DFT results

We ran HSE06 hybrid DFT on rhombohedral Mg2GaAl3O8 [R3m, #160] ((10-10) biaxial strain, ε_∥ = +2.4%, ε_⊥ = 0) and found that its calculated energy band gap is 4.92 eV. We ran r²SCAN+D3(BJ) on 1T-ZrS2 and found that its shear modulus (VRH average) is 26.15 GPa, its aggregate Young's modulus Y (VRH) is 63.92 GPa, its elastic stiffness coefficient c11 is 143.7 GPa, its elastic stiffness coefficient c12 is 28.43 GPa and its elastic stiffness coefficient c13 is 8.63 GPa. We ran HSE06 hybrid DFT on orthorhombic Mn2Ni4PtPd [Pmmm, #47] (+0.75% equibiaxial strain in (001)) and found that its total magnetic moment per atom is 1.50 μB/atom. We ran PET-OMat-S (machine-learned potential) on rhombohedral In7P6Sb [R3m, #160] and found that its lowest Γ-point phonon frequency excluding acoustic modes (imaginary reported as negative) is 25.64 1/cm.